First-principles data

compound & space group & functional & highest magnetic moment on any atom [μ_B] & magnetization [T] & abs((N_↑ − N_↓)/(N_↑ + N_↓)) at EF [%] & lowest energy among non-FM spin configurations, referenced to FM [meV per magnetic atom] \\
\hline
V6Cr3B2C7 & Amm2, orthorhombic & DFT (PBE) & 0.77 & 0.00 & 0.0 & -41 \\
CoTi4Te4 & I4/m, tetragonal & DFT (PBEsol) & 1.12 & 0.00 & 0.0 & -13 \\